Calculated properties

formula, symmetry, system, theory, calculated largest Eg near the Fermi energy [eV], calculated HOMO-LUMO gap [eV]
Cd2Hg3Zn3S8, P-4, "Ga substituting for Cd (site 1 of 2), 1 in 4", r²SCAN+D3(BJ)-ATM, 1.094, 0.000